Computed values

Formula; Method; Remark; Adsorption energy at the step's foot, from the free atom (negative if bound) [eV]
a single Cu adatom at an A step (with a square microfacet), with Al in every second site of its edge, of Cu(111); r²SCAN+rVV10; "this method missed its lab check on metal adatoms; the added element's arrangement is assumed"; -3.914